Rb2Cu2Cl3Br3 (Cm) by DFT (LDA) -> DOS near EF (about ±0.2 eV) 0.657 states/eV per atom
Hf2TiSe6 (P-3m1) by PBE+D3(BJ) -> bulk elastic modulus 37 GPa
ordered Sn0.125Si0.875C (P3m1, no. 156), -1.5% uniaxial strain along [11-20] by GFN1-xTB (tight binding) -> average volume per atom 11.4 A^3/atom
BaSrCoNiO5 (Pmmm), -3% biaxial strain in the (100) plane by SevenNet-l3i5 (machine-learned potential) -> E_strain 13.91 meV/atom, average of the two in-plane principal stresses (tension taken as positive) -5.519 GPa